DFT results

The point defect Sn_Se in 2H-WSe₂ [P6₃/mmc, hexagonal] was studied in DD-RSH-CAM, where its distance from the Sn atom to its nearest neighbour, W (charge -2) equals 2.79 Å and its displacement of the Sn atom from the lattice site (charge -2) equals 0.37 Å.